TiTaPtAl<sub>3</sub> [No. 38], Ir at the Pt position (IrPt), 1-in-6 replacement; BEEF-vdW; density of states N(E) averaged over approximately E<sub>F</sub> ± 0.4 eV: 0.519 states/eV per atom